formula	symmetry	system	method	remark	result
Co2 Ni1 Te6	P-31m, no. 162	two-dimensional crystal, 1-layer slab	HSE06	doubtful: the k-mesh, or the interpolation on it, may be too coarse	near-Fermi-level density of states (DOS, window half-width ≈ 0.2 eV) 0.287 states/eV per atom
(100)-oriented Cu2 Ga1 La2 surface	Immm, no. 71	8.6-Å-thick slab	EV93	-	near-Fermi-level density of states (DOS, window half-width ≈ 0.2 eV) 0.871 states/eV per atom
Au5Zn2	C2/c	(001) surface, 11.0 Å film	HSE06	-	near-Fermi-level density of states (DOS, window half-width ≈ 0.2 eV) 0.242 states/eV per atom
ZrPd6Au2	C2/m	(100) surface, 12.6 Å film	HSE06	-	near-Fermi-level density of states (DOS, window half-width ≈ 0.2 eV) 0.282 states/eV per atom
(110)-oriented Cu5 Rh1 surface	P4/mmm, no. 123	7.3-Å-thick slab	HSE06	doubtful	near-Fermi-level density of states (DOS, window half-width ≈ 0.2 eV) 0.366 states/eV per atom
TiAl	Pmma	(010) surface, 13.5 Å film	r2SCAN	-	near-Fermi-level density of states (DOS, window half-width ≈ 0.2 eV) 0.985 states/eV per atom
V2Ru	Cmcm	(001) surface, 10.5 Å film	MS1	-	near-Fermi-level density of states (DOS, window half-width ≈ 0.2 eV) 0.950 states/eV per atom
Ca1 Ga2 Ru1	R-3m, no. 166	-	HSE06	-	near-Fermi-level density of states (DOS, window half-width ≈ 0.2 eV) 0.374 states/eV per atom; mean carrier speed at the Fermi energy 6.682 10⁵ m/s
CaIrP	-	(100) film, about 8 Å thick (on the ordered crystal's own axes)	HSE06	-	near-Fermi-level density of states (DOS, window half-width ≈ 0.2 eV) 0.372 states/eV per atom
Mn1 Ru1 Ta2	P4/mmm, no. 123	-	optPBE-vdW	-	near-Fermi-level density of states (DOS, window half-width ≈ 0.2 eV) 0.851 states/eV per atom; mean carrier speed at the Fermi energy 3.047 10⁵ m/s; largest local spin magnetic moment μ_spin 0.000 μ_B
Ir3Si2	P-3m1	(11-20) surface, 6.0 Å film	HSE06	-	near-Fermi-level density of states (DOS, window half-width ≈ 0.2 eV) 0.385 states/eV per atom
Te5 V1	Cmcm, no. 63	two-dimensional crystal, 1-layer slab	HSE06+D3(BJ)	-	near-Fermi-level density of states (DOS, window half-width ≈ 0.2 eV) 0.126 states/eV per atom; largest local spin magnetic moment μ_spin 1.826 μ_B
(010)-oriented Mo1 N6 Sc5 surface	C2/m, no. 12	14.0-Å-thick slab	rev-vdW-DF2	-	near-Fermi-level density of states (DOS, window half-width ≈ 0.2 eV) 0.443 states/eV per atom
Ti6Ga2C	Fm-3m	(111) surface, 4.7 Å film	HISS	-	near-Fermi-level density of states (DOS, window half-width ≈ 0.2 eV) 0.119 states/eV per atom; spin polarization ratio near the Fermi energy 61.43 %; largest local spin magnetic moment μ_spin 0.985 μ_B
(111)-oriented C1 Mg2 Rh6 surface	Fm-3m, no. 225	13.6-Å-thick slab	vdW-DF2	-	near-Fermi-level density of states (DOS, window half-width ≈ 0.2 eV) 0.797 states/eV per atom
Cu7 Zn2	-	(10-10) thin film, ≈12-Å-thick layer	rev-vdW-DF2	-	near-Fermi-level density of states (DOS, window half-width ≈ 0.2 eV) 0.355 states/eV per atom
(11-20)-oriented Ge1 Rh1 Ti1 surface	P6_3/mmc, no. 194	8.6-Å-thick slab	vdW-DF3-opt1	-	near-Fermi-level density of states (DOS, window half-width ≈ 0.2 eV) 0.855 states/eV per atom
(101)-oriented Fe1 Ir2 Ti3 surface	P4/mmm, no. 123	8.4-Å-thick slab	r2SCAN+rVV10	doubtful	near-Fermi-level density of states (DOS, window half-width ≈ 0.2 eV) 0.646 states/eV per atom
(11-20)-oriented Ag2 Mg1 Sr1 Zn2 surface	P-3m1, no. 164	9.0-Å-thick slab	PBEsol	doubtful	near-Fermi-level density of states (DOS, window half-width ≈ 0.2 eV) 0.511 states/eV per atom
As1 Cu1 Zn1	F-43m, no. 216	-	PBEsol	-	near-Fermi-level density of states (DOS, window half-width ≈ 0.2 eV) 0.247 states/eV per atom; mean carrier speed at the Fermi energy 8.369 10⁵ m/s
P1 Rh1 Ti1	P-62m, no. 189	-	r2SCAN	-	near-Fermi-level density of states (DOS, window half-width ≈ 0.2 eV) 0.480 states/eV per atom
(110)-oriented Al2 Co3 W1 surface	P4/mmm, no. 123	7.7-Å-thick slab	LDA	-	near-Fermi-level density of states (DOS, window half-width ≈ 0.2 eV) 0.860 states/eV per atom
(11-20)-oriented Hf1 N4 Nb2 V1 surface	P3m1, no. 156	4.4-Å-thick slab	HSE06	-	near-Fermi-level density of states (DOS, window half-width ≈ 0.2 eV) 0.338 states/eV per atom
Mg2 Sc1 Y3	-	(101) thin film, thickness ≈ 14 Å, indexed as {301} in the underlying tetragonal cell	HSE06	-	near-Fermi-level density of states (DOS, window half-width ≈ 0.2 eV) 0.997 states/eV per atom